Calculated properties

compound; symmetry; system; method; work function φ [eV]
tetragonal Sr₅AgGa₂ (110) surface; I4/mcm; top layer Sr₂Ag₂, then 2 Sr; DFT-r2SCAN; 2.52
orthorhombic TaCoB₂ (101) surface; Pnma; top layer 2 Co, then 2 B; DFT-r2SCAN; 4.41
hexagonal TlBi₂ (0001) surface; P6/mmm; top layer a half-occupied layer of Tl, then 2 Bi; r²SCAN+rVV10; 3.60
orthorhombic Sr₂Pd₃P₃ (116) surface; Immm; top layer 2 P, then Pd; DFT-r2SCAN; 3.53
tetragonal TiAuGa₂ (001) surface; P4/mmm; top layer TiAu, then 2 Ga; DFT-r2SCAN; 4.32
orthorhombic Pd₃Bi (001) surface; Pmma; top layer 2 Pd, then Pd₂Bi₂; DFT-r2SCAN; 4.62
γ2-Cr₅Al₈ (10-11) surface; -; top layer 2 Al, then 2 Al and Al; DFT-r2SCAN; 4.43
Ag2CdSnTe2Se2; Fmm2; (010) surface, ending in Ag2Te2 over CdSnSe2; r²SCAN+rVV10; 5.41
orthorhombic TaMn₂B₄ (011) surface; Immm; top layer a half-occupied layer of Ta, then Mn; DFT-r2SCAN; 4.09
cubic Ca₃Ni₄Ga₄ (100) surface; I-43m; top layer 3 Ca, then 2 Ni; DFT-r2SCAN; 2.96
orthorhombic ordered YMg₀.₂₅Zn₀.₇₅ (010) surface; Pmmm; top layer Y₂MgZn, then Y₂Zn₂; DFT-r2SCAN; 3.66
Zr3AlN; Cmcm; (130) surface, ending in Al over 3 Zr; DFT-r2SCAN; 3.73